Computed values

the INT2 structure on the aqueous-phase pathway for Ge–O scission of Ge(OGeH3)2(OH)-OGeH3 (a molecular model of GeO2) by the HF2⁻ anion (3 further explicit waters, etchant at 1 mol/L, associative path; at this point: adduct) was studied in ωB97M-V/SMD//B3LYP-D4, where its Wiberg bond index of the Ge–O bond to the leaving group equals 0.43, its IAO-derived charge of the germanium center equals 1.73 e, its IAO-derived partial atomic charge on the O being displaced equals -0.79 e and its Wiberg bond order (WBO) of the new germanium–fluorine bond equals 0.47.

A surface Al atom (bonded to 5 O; 0.7 Å below the adsorbate-free surface's top heavy atom) beside intact adsorbed SnCl4 on clean α-Al2O3(0001) (adsorbed at an areal density of 0.73/nm²) was studied in r2SCAN ΔSCF on r2SCAN+rVV10 geometries (remark: its lab check passed, but had no case like this; partly dissociated, with a bond stretched by over 18%; at best metastable, as a reacted form is lower), where its ΔBE(Al 2p3/2) vs. the substrate peak equals -0.18 eV, its initial-state contribution to the Al 2p3/2 core-level shift relative to the substrate peak equals -0.26 eV and its final-state contribution to the Al 2p3/2 core-level shift relative to the substrate peak equals 0.08 eV.

Within r2SCAN with HSE06 band edges, rhodium incorporated on the barium sublattice (Rh_{Ba}) in tetragonal barium titanate (remark: the perfect host is probably unstable at 0 K; a further charge may be stable) is found to have a most positive stable charge state of 3 e and a minimum stable charge q_min of -1 e.

The band of the symmetric N-H stretch of hydrogen-bonded NH2 bonded to Hf and Si (one mode per cell) at the reacting site after the step N-H* + HfCl4 → N-HfCl3* + HCl on β-Si3N4(0001) covered with NH2 (6.0 nm⁻²) and NH (6.0 nm⁻²) (1.5 nm² supercell) was studied in r2SCAN+rVV10 (remark: not checked against measurements; the product may have lower forms), where its IR band intensity per simulation cell (electric field along the surface normal) equals 13 km/mol.

Dissolved Mo in palladium silicide (#189) (chemical potentials bounded by the elemental phases or spontaneous vacancy formation, competing compounds not considered) was studied in PBEsol on r2SCAN geometries (remark: not checked against measurements; a lower, disordered structure isn't counted; this route is in doubt), where its equilibrium activation energy for diffusion by the interstitial mechanism, relative to its most stable site (Pd-rich limit) equals 3.03 eV and its equilibrium activation energy for diffusion by the interstitial mechanism, relative to its most stable site (Si-rich limit) equals 3.79 eV.

Within binary-encounter-Bethe (BEB) theory on G0W0 levels//ωB97X-D3(BJ), gaseous MnCl(CO)5 (name: pentacarbonylchloromanganese) (remark: not checked against measurements) is found to have a total ionization cross section at an incident electron energy of 10 eV of 0.227 Å², a total ionization cross section at an incident electron energy of 12 eV of 1.06 Å², a total ionization cross section at an incident electron energy of 15 eV of 2.46 Å², a total ionization cross section at an incident electron energy of 20 eV of 5.91 Å², a total ionization cross section at an incident electron energy of 30 eV of 12.6 Å² and a total ionization cross section at an incident electron energy of 50 eV of 19.1 Å².

Within DFT-PBEsol, Mo substituting for Al at the Σ5 (310)[001] symmetric tilt grain boundary in θ-CuAl2 (areal solute density 1.1 atoms/nm²) (remark: not checked against measurements; may include another fault beside the boundary) is found to have an energy of segregation from the same kind of site in bulk CuAl2 to the most stable site (negative if bound) of -0.53 eV.

A complex of tantalum incorporated on the hafnium sublattice and an interstitial hydrogen atom (Ta_{Hf}–H_{i}) in monoclinic hafnium oxide (#14) (spin magnetic moments of 1 and 0 μB in charge states +1 and 0, respectively, metastable in charge state +1) was studied in HISS (remark: one charge is never the lowest (negative U); a lower electronic state was found; one vibration describes it poorly; such barriers missed their lab check, and real ones can be far lower), where its classical e⁻ capture barrier (CCD curve crossing, q_initial = +1) equals 0.22 eV and its Marcus barrier height for electron trapping at the defect with charge +1 equals 0.00 eV.